Calculated properties

the gas-phase protolysis BCl3 + HCOOH → BCl2OCHO + HCl by transition-state theory with Eckart tunneling on CCSD(T)//ωB97X-D3(BJ) (remark: the same calculation in ωB97M-V missed its lab check on rates; overstated, as the saddle lies below the reactants) → log₁₀ of the rate coefficient in cm³ molecule⁻¹ s⁻¹ at 100 °C in the high-pressure limit -14.6, log₁₀ of the rate coefficient in cm³ molecule⁻¹ s⁻¹ at 200 °C in the high-pressure limit -14.5, log₁₀ of the rate coefficient in cm³ molecule⁻¹ s⁻¹ at 300 °C in the high-pressure limit -14.4, log₁₀ of the rate coefficient in cm³ molecule⁻¹ s⁻¹ at 400 °C in the high-pressure limit -14.3
NiP2Ta (Pnma, #62), lattice constants ordered as b < a < c by r2SCAN → lattice parameter a 5.400 Å, lattice constant b 3.327 Å, unit-cell edge length c 12.145 Å